Computed values

Task: estimate the GGA-PBEsol result for Ca2 Ir1 O6 Ta1 (P21/c).
Answer: net magnetic moment μ 0.00 μ_B/atom

Task: estimate the r2SCAN meta-GGA result for Mg2 P1 Pd8 (P4/mmm).
Answer: net magnetic moment μ 0.00 μ_B/atom